## P42/nmc tetragonal Hf0.5Zr0.5O2, Er on 6.25% of cation sites, compensating O vacancies on 1.56% of O sites, epitaxial constraint: polar phase (111), biaxial strain +2%, orientation of lowest energy for this phase, 1 SQS, Hf15Zr15Er2O63
r2SCAN results
remark: not checked against measurements; the tetragonal cell is distorted, and is tetragonal only on average
direction-averaged optical permittivity: 4.80

## Zn on In's site with added H near the interface of amorphous Al2O3 on bixbyite In2O3(001), 3.9 Å into the bixbyite In2O3 from interface 1
r2SCAN results
remark: one site in one model; this method missed its lab check
relaxed O-H bond length, charge 0: 0.972 Å
harmonic O–H stretching wavenumber in charge state 0: 3640 1/cm
anharmonic O–H stretch-mode frequency at charge state 0: 3456 1/cm
harmonic O–²H stretching frequency, charge state 0: 2650 1/cm
anharmonic stretch wavenumber of the O-D bond, charge 0: 2552 1/cm

## Co⁻ formation from gaseous Co(OH) by electron attachment with loss of neutral OH
CCSD(T)//ωB97X-D3(BJ) results
remark: not checked against measurements
thermochemical threshold at 0 K: 2.71 eV

## SnS monolayer (SnS structure type), at -2% biaxial strain, in a form with the cell's two metals shifted opposite ways, on the polar form's lattice
r²SCAN+rVV10 results
remark: not checked against measurements
total energy with respect to the polar structure: 54.07 meV per 4-atom cell

## Σ5 (310)[001] symmetric tilt grain boundary in CsCl-type RhAl
RPBE results
remark: not checked against measurements
separation energy: 2.85 J m-2

## β-SiC, Ni substituting for C, charge state q = 0
r2SCAN results
Ni–Si distance to the 2 nearest Si neighbors: 2.06 Å
Ni–Si stretching force constant for the 2 nearest Si neighbors: 16.8 eV/Å²
3rd to 4th shortest Ni–Si interatomic distance: 2.13 Å
spring constant for stretching between nickel and the 3rd to 4th closest silicon atoms: 11.4 eV/Å²

## fcc Ir(332) with a flat, clean surface, primitive surface cell
r2SCAN results
remark: not checked against measurements
interband share of electron reflection: 0.41

## hcp Ru, substitutional Mg impurity
PBEsol results
remark: this method missed its lab check
relaxation volume ΔV_rel: 2.4 Å³
dE_f/dε for biaxial strain in the (001) plane, tension positive: -31 meV/%
slope of defect formation energy vs. axial tensile strain, uniaxial stress in the [100] direction: -12 meV/%

## zinc-blende GaAs [F-43m], S on As's site next to Si on As's site, charge 0, Cs symmetry
r2SCAN results
mean Si–Ga distance over 4 neighbors of the defect Si atom in a 64-site cell with one k-point: 2.372 Å
mean S–Ga distance over 4 neighbors of the defect S atom in a 64-site cell with one k-point: 2.491 Å
total spin moment m_spin: 0 μ_B

## hydroxylated β-Ga2O3(010) surface with 5.8 terminal and 5.8 bridging OH groups per nm², band of the bend of OH bonded to two Ga (the 6th highest in wavenumber of 6 such; 2 modes per cell), computational cell 1.4 nm² in area
r²SCAN+rVV10 results
remark: noisy force constants
participation of the named motion in the band: 62 %

## sinoite (Si2ON2), Pd substituting for Si
r²SCAN with HSE06 band edges results
remark: less sure for a partly filled d or f shell; an unsure finite-size correction; the host's gap may be too narrow
ε(2-/3-) − Ev: 4.93 eV
Ec − ε(2-/3-): 1.68 eV
ε(3-/4-) − Ev: 5.60 eV
Ec − ε(3-/4-): 1.01 eV

## Mo (110), bare, full inhibitor layer of hexamethyldisilazane (bound by SiMe3(NHSiMe3) → SiC3H10N* + SiC3H9*), surface cell area 1.54 nm², 1.3 molecules nm⁻²
r²SCAN+rVV10 results
remark: this method missed its lab check on layers' densities and losses
mean ΔE_rxn per molecule: -2.45 eV
ΔE for re-adding the most weakly bound molecule to the layer: -2.40 eV

## N on O's site in amorphous In-Ga oxide (In:Ga = 1:5), at an O site originally bonded to Ga at 1.85 Å, Ga at 1.86 Å, In at 2.18 Å
HISS results
remark: a learned potential made the glass; not checked against measurements, and a related check on crystals missed; one site in one model
energy of reaction of ½N2 with the oxygen vacancy of charge 0 to give a filled site of charge -1 (Fermi level at the bottom of the conduction band, negative if energetically favourable): -0.04 eV
energy of reaction of ½N2 with the oxygen vacancy of charge +2 to give a filled site of charge -1 (Fermi level at the bottom of the conduction band, negative if energetically favourable): -2.65 eV

## Be17Zr2 [R-3m, No. 166], relaxed using the r2SCAN functional
PBEsol + Boltzmann transport with a constant mean free path results
remark: not checked against measurements
orbital contribution to the transverse MR ratio (3-axis avg., B·λ = 100 T·nm): 3.3 %
orbital contribution to the transverse MR ratio (3-axis avg., B·λ = 1000 T·nm): 68 %
orbital contribution to the longitudinal magnetoresistance at Bλ = 100 T nm, averaged over x, y and z: 2.0 %
orbital contribution to the longitudinal magnetoresistance at Bλ = 1000 T nm, averaged over x, y and z: 30 %

## the aqueous cleavage of the Si-N bond of Si(NH2)2F-NH2 (a cluster model of silicon nitride) by HF, 3 further explicit waters, etchant at 1 mol/L, associative path
ωB97M-V/C-PCM//B3LYP-D4 results
remark: this method missed its lab check; the change with temperature is unreliable; ωB97M-V's Si-N barriers are far below those from measured etch rates
decadic logarithm of the Eyring–Polanyi rate per bond in s⁻¹ at 80 °C with etchant at 1 mol dm⁻³: 7.0

## bare RuAl(110), C atom (bonded to 2 O and C, and to Ru of the surface) of intact adsorbed CF3COOH, coverage 1.00 per nm²
r²SCAN ΔSCF on r²SCAN+rVV10 geometries results
remark: its lab check passed, but had no case like this
EB(C 1s) (EF = 0, calibrated to one experimental line): 286.96 eV

## [Sb(OH)6]⁻(aq), octahedral, spin multiplicity 1
B3LYP-D4/C-PCM with 12 explicit outer waters results
mean Sb–O(hydroxido) bond length: 2.022 Å
average number of hydrogen bonds donated to outer-sphere water molecules: 6
avg. no. of H-bonds accepted from outer H₂O: 8.7

## monoclinic HfO2 [P21/c], interstitial H next to interstitial N, charge +2, C1 symmetry, local vibrational mode: the highest of 4, mainly a stretch of N-H
RPBE at r²SCAN's lattice results
remark: the structure may be metastable in r2SCAN
harmonic frequency ω: 3165 1/cm

## perovskite SrHfO3 supercell of 8 formula units with 1 Sr removed and 2 H added interstitially, Pm-symmetry configuration, lowest in energy of those found, stress σ = 0, pseudocubic directions with c ≥ b ≥ a
PBEsol results
remark: the same calculation in PBEsol on the r2SCAN+rVV10 structure missed its lab check
electronic contribution to the permittivity along a: 4.35
ion-clamped dielectric constant along b: 4.35
optical permittivity ε∞ along c: 4.19

## free-standing monolayer 1T-PtSe2 with one Pt vacancy and one adsorbed Au atom
rev-vdW-DF2 on r²SCAN+rVV10 geometries results
remark: not checked against measurements; a trap on the path costs more to leave; leaving the opening costs more; this method shows no barrier at that structure
penetration barrier from above, relative to the landing site: -0.01 eV

## amorphous TiC (a-TiC), formed by rapid cooling of the melt
r²SCAN on PBEsol geometries results
remark: some light atoms bonded to each other; not fully relaxed; a learned potential made the glass
approximate Ti share of the PDOS at EF: 91 %
approximate C share of the PDOS at EF: 9 %

## gas-phase dissociative ionization e⁻ + OEt → HCHO + CH3⁺ + 2 e⁻, parent molecule: ethoxyl radical
PBE0-D3(BJ)//ωB97X-D3(BJ) results
remark: not checked against measurements; a structure keeps a stray imaginary mode
thermochemical threshold at 0 K: 10.75 eV

## c-Si, F–Au defect pair (F_i–Au_Si), charge 0, spin 1, about Cs symmetry, nucleus: Si with 4 Si at 2.35 to 2.37 Å, 3.83 Å from the atom with the most spin, mean of 2 alike
PBEsol on HSE06 geometries results
remark: the ground state is unsure
net spin within the atom's Voronoi cell: 0.011 electrons

## bare rutile SnO2(110), ordered monolayer of the phosphonic acid C18H39O3P (R-PO(OH)2 → RPO3H* + H*, R = octadecyl, H* on a surface anion), packing density 3.11 molecules/nm², 2 per supercell
BEEF-vdW on rev-vdW-DF2 geometries results
remark: not checked against measurements; sensitive to the slab's thickness; a proton has passed between the heads, so the equation gives their average form
monolayer formation energy per molecule from the uncoated substrate and the vapor (negative values favorable): -3.86 eV